diamond cubic elemental silicon, vanadium interstitial, charge +2, spin 3/2, about Td symmetry, nucleus: Si with 4 Si at 2.35 to 2.36 Å, 5.96 Å from the atom with the most spin, mean of 12 alike by DFT-HSE06 (remark: the isotropic part lacks core polarization) => principal ²⁹Si hyperfine value (smallest in size) -0.79 MHz, principal ²⁹Si hyperfine value (middle in size) -0.81 MHz, principal ²⁹Si hyperfine value (largest in size) -1.24 MHz
the reaction CH3CH* → CH3* + CH* on Si-terminated HfSi(210) (axes b < c < a) by rev-vdW-DF2 (remark: this method missed its lab check) => activation barrier from the adsorbed reactant 1.55 eV
polar o-phase Hf0.5Zr0.5O2 (Pca2_1) doped with Ca on 3.12% of cation sites, with 1.56% of the O sites vacant for charge compensation and a further 1.56% vacant uncompensated, at zero stress, one Zr16Hf15CaO62 SQS realization, spatially uniform switching, roles of polar and spacer layers exchanged by r²SCAN+rVV10 (remark: this method missed its lab check; real films switch at far lower fields) => intrinsic coercive field from the path's steepest slope (forward) 9.4 MV/cm, intrinsic coercive field from the path's steepest slope (backward) 8.4 MV/cm
amorphous 1:2:1 indium-gallium-zinc oxide, Ga atom (neighbours O at 1.83, 1.84, 1.89 and 1.92 Å; nearest metal Ga at 2.73 Å; 2.02 Å from the defect) at an O vacancy (charge +1; the missing O was bonded to 1 In and 2 Ga; nearest metals In at 1.7 Å, Ga at 2.0 Å, Ga at 2.0 Å, Ga at 3.6 Å and Ga at 3.8 Å) by HSE06 on r²SCAN geometries (remark: a learned potential made the glass; this form is never the stable one in HSE06) => net s spin on the atom (in its PAW sphere) 0.003 electrons, net p spin on the atom (in its PAW sphere) 0.007 electrons, net d spin on the atom (in its PAW sphere) 0.007 electrons
TiBr2* + H* → TiBr* + HBr* on the Si-terminated C49-TiSi2(021) surface (lattice parameters a < c < b) by rev-vdW-DF2 (remark: this method puts whole depositions too far uphill) => reaction energy (each species adsorbed separately) 1.43 eV
isolated neutral Be–La diatomic system, state: lowest found, energy reference: free atoms by scalar-relativistic CCSD(T) (remark: not checked against measurements; less sure, as one determinant describes the pair poorly) => interaction energy (0.5 Å apart) 510.3 eV, interaction energy (1.8 Å apart) 2.892 eV
Al(C2H5)3_ad on the Al3Sc(111) facet terminated by both Al and Sc and already bearing Cl adatoms at an areal density of 6.9 nm⁻², slab cell with a surface area of 1.16 nm² by r²SCAN+rVV10//rev-vdW-DF2 (remark: the same calculation in rev-vdW-DF2 missed its lab check on clean surfaces) => adsorption energy (negative if bound) -0.83 eV
regular Si-Si bond near the interface of SiO2 on relaxed Si0.25Ge0.75(001), 0.7 Å into the Si0.25Ge0.75 from interface 2, total charge 0, reaction: Si-Si + H2 → Si-H + H-Si by RPBE (remark: one path at one site in one model; a route with other bond changes is lower; not checked against measurements) => forward barrier 1.56 eV, reverse barrier 1.92 eV
wurtzite ZnO (11-20) slab model (space group P63mc, 10 cation layers, no substrate), with 2 adsorbed H2O per face in a 29 Å² surface unit cell by one-shot HSE06 on r²SCAN+rVV10 orbitals and geometries (remark: not checked against measurements; sensitive to the arrangement of H) => change in ionisation energy from the bare film (from the bulk band edge, mean of both faces) -0.57 eV
adsorbed zinc cluster of 6 atoms on single-layer WSe2, non-reacted adsorption configuration by DFT-PBEsol (remark: the same calculation in r2SCAN+rVV10 missed its lab check; a larger cell may hold a lower, longer shape) => energy of the heaped or upright form less the flat-lying form 0.24 eV
Cl on O's site in amorphous InGaZnO4 of low density (5.24 g/cm³), at an O site originally bonded to Ga at 1.81 Å, Ga at 1.86 Å, Zn at 2.00 Å, Fermi level at the conduction band minimum, against ½Cl2 and ½O2 by DFT-HSE06 (remark: a learned potential made the glass; not checked against measurements; one site in one model; the ion has left its site, so it's more like an interstitial near a neutral vacancy) => formation energy (charge -1) 2.69 eV
SiICH2CHCH2* → SiCH2CHCH2* + I* on Co/Si-terminated CoSi(100) by optB88-vdW//rev-vdW-DF2 (remark: the same calculation in rev-vdW-DF2 missed its lab check) => activation barrier from the adsorbed reactant 0.37 eV
the gas-phase dissociative electron attachment e⁻ + GeEt2 → GeEt⁻ + C2H5 by r²SCAN-D4//ωB97X-D3(BJ) (remark: not checked against measurements) => thermochemical threshold energy at 0 K 1.30 eV
oxygen vacancy (V_O) in amorphous indium gallium zinc oxide with In:Ga:Zn = 3:1:1 by HISS (remark: a learned potential made the glass; leaves out levels buried in the valence band; some of its traps are shallow in r2SCAN, and may ionise in a larger cell) => standard deviation over sites of the filled Kohn-Sham defect level (charge 0) 0.56 eV
Cl-atom loss on electron ionization of gaseous TiCl4(CO) (products: TiCl3(CO)⁺ + Cl + 2 e⁻) by PBE0-D3(BJ)//ωB97X-D3(BJ) (remark: not checked against measurements) => thermochemical threshold energy at 0 K 11.41 eV
bond-breaking step HCHO* → HCO* + H* on fluorine-precovered iridium (111), 13.6 F nm⁻², slab cell with a surface area of 1.03 nm² by r²SCAN+rVV10//rev-vdW-DF2 (remark: the same calculation in rev-vdW-DF2 missed its lab check on clean surfaces' barriers) => activation barrier from the adsorbed reactant 0.57 eV, reverse activation barrier from the separately adsorbed products 0.95 eV
porous organosilicate glass (SiCOH) with two methyl groups to three Si (modelled as Si27C18O45H54), one Ne atom, at one cell's bottleneck, centred 2.72 Å from the nearest atom of the undisturbed glass, closest contact Ne to H 2.74 Å by r²SCAN+rVV10 (remark: not checked against measurements; the glass is a bond-switching model; the top is approximate, as no saddle converged) => barrier to permeation (highest point of the easiest path through the glass, relative to the free gas) -0.04 eV, barrier to diffusion (highest point of the easiest path through the glass, relative to the lowest site) 0.07 eV, zero-point correction to the barrier to permeation 0.00 eV
Nb adatom on suspended graphene with a V4 vacancy (a C atom plus its three nearest neighbours), adsorbed state, relaxed by r²SCAN+rVV10 (remark: the spin state depends on the k-mesh) => Hirshfeld moment of Nb 1.28 μB, net spin moment 0 μB
Mg in the Σ5 (001) twist grain boundary of FCC Cu, most favorable segregation site, 1 solute per 0.64 nm² by DFT-r2SCAN => shortest Mg-Cu distance from the solute 2.67 Å, Bader charge of the Mg solute 1.59 e, Voronoi volume of the Mg solute 13.9 Å³
H⁻ production by DEA to gas-phase CoHF with CoF as the neutral fragment by r²SCAN-D4//ωB97X-D3(BJ) (remark: not checked against measurements; a ground state's spin is unsure) => thermochemical threshold energy at 0 K 2.17 eV
c-boron nitride, N interstitial (N_i), charge -1, D2d symmetry, local vibrational mode: the highest of 2, mainly a stretch of N-N by DFT-r2SCAN => share of the mode's kinetic energy (on the defect's N) 0.48, share of the mode's kinetic energy (on an N 1.31 Å from the defect's N) 0.48, angle of the motion from a ⟨100⟩ direction (for the defect's N) 4 degrees
the gas-phase ion-pair formation e⁻ + TaCl4(OPh) → TaCl3(OPh)⁺ + Cl⁻ + e⁻ by PBE0-D3(BJ)//ωB97X-D3(BJ) (remark: not checked against measurements) => thermochemical threshold energy at 0 K 6.76 eV
HfO2:Y (Pca2₁, 6.25% cation-site substitution, 1.56% of O sites vacant for charge balance), at zero stress, one Hf30Y2O63 SQS realization, spatially uniform switching, roles of polar and spacer layers exchanged by DFT-r2SCAN (remark: not checked against measurements) => energy of the reversed state relative to the start, with the dopants left in place 16.1 meV per formula unit, spontaneous polarization (half the charge switched along c) 47.0 μC/cm²
gas-phase reaction WI → W + I by r²SCAN-D4//PBE0-D3(BJ) (remark: a ground state's spin is unsure) => bond dissociation enthalpy at 298 K 275.3 kJ/mol
tetragonal (P42/nmc) ZrO2 with Si on 6.25% of the cation sites, the dopants occupying adjacent cation planes in turn, normal to the c axis of the polar phase, Zr30Si2O64 supercell, zero stress by r²SCAN+rVV10 => volume per cation site 33.29 Å³
alpha-quartz silicon(IV) oxide, Y substituting for Si (YSi), overall spin moment 1 μB when the defect charge is 0, 0 μB when it is -1 by DD-r²SCAN (remark: it has rearranged away from the named sites; one vibration describes it poorly; such values missed their lab check) => Huang Rhys factor (charge 0, from the geometry of charge -1) 64, effective phonon energy (charge 0, along the 0/-1 configuration coordinate) 22 meV, Huang Rhys factor (charge -1, from the geometry of charge 0) 110, effective phonon energy (charge -1, along the 0/-1 configuration coordinate) 26 meV, emission width at 0 K (electron capture at charge 0) 0.53 eV, emission width at 0 K (hole capture at charge -1) 0.54 eV
the aqueous conversion of [Cu(C2H2N3)(H2O)] (linear, singlet, ligand bound by 1 ring N) to [Cu(C2H3N3)(OH)] (linear, singlet, ligand bound by 1 ring N, protonated at ring N), balanced by liquid water; ligand, in any protonation state: 1,2,3-triazole by ωB97M-V/SMD//B3LYP-D4 with no outer waters (remark: not checked against measurements) => standard Gibbs energy change at 25 °C 9.0 kJ/mol
Ge in Fd-3m, Ga on Ge's site at the Lomer edge dislocation, Burgers vector 1/2⟨110⟩, line along ⟨110⟩, glide plane (001), core structure: 5/7 ring, one defect per 16.1 Å of line by HSE06 on r²SCAN geometries (remark: the same calculation in r2SCAN missed its lab check in Si; an electronic state is unsure; the crystal between the cell's cores is strongly sheared) => binding energy to the dislocation (positive if they attract, Fermi level 0.05 eV above the valence band) 0.53 eV, binding energy to the dislocation (positive if they attract, Fermi level 0.14 eV above the valence band) 0.53 eV
triclinic tungstia in P-1, No. 2 by rev-vdW-DF2 (remark: has imaginary modes) => highest phonon frequency, without LO-TO splitting 1052 cm-1, zero-point energy 0.072 eV/atom, vibrational entropy at 298 K per mole of formula units 78.6 J/(mol K)
gaseous Rh(dmae), name: (2-dimethylaminoethoxo)rhodium by ωB97M-V//ωB97X-D3(BJ) (remark: a ground state's spin is unsure; spin-contaminated) => change in the cation's energy on relaxing from the neutral's geometry -0.26 eV
gas-phase dissociative electron attachment e⁻ + SiCl3(acac) → SiCl2(acac) + Cl⁻, acac: acetylacetonato by B2GP-PLYP-D3(BJ)//ωB97X-D3(BJ) (remark: not checked against measurements) => thermochemical threshold energy at 0 K -0.63 eV
gas-phase dissociative electron attachment e⁻ + Rh(CO)(PMe3) → Rh(CO)⁻ + PMe3 by B2GP-PLYP-D3(BJ)//ωB97X-D3(BJ) (remark: not checked against measurements) => thermochemical threshold energy at 0 K 0.40 eV